DFT results

Formula, Space group, Theory, Remark, ΔHf [eV per atom]
niobium monoarsenide, #186, PET-MAD-S 1.6 (machine-learned potential), doubtful: it relaxed to a cell whose proportions differ from the given one's by over 8%, 0.03
GaInSe3, #8, PET-MAD-S 1.6 (machine-learned potential), doubtful: it relaxed to a cell whose proportions differ from the given one's by over 8%, -0.60
CuRu, #123, MACE-MPA-0 (machine-learned potential), -, 0.38
ScIn2AlO6, R3, LDA, doubtful: it includes the strain energy of another functional's geometry, -2.66
AlScYN3, #107, PBE, -, -1.38
In4NP2As, #160, LDA, doubtful: it includes the strain energy of another functional's geometry, -0.04
ReTaNb2, #10, MACE-MPA-0 (machine-learned potential), -, -0.17
Ti2MnFe, P4/mmm, PET-OMat-S (machine-learned potential), -, -0.37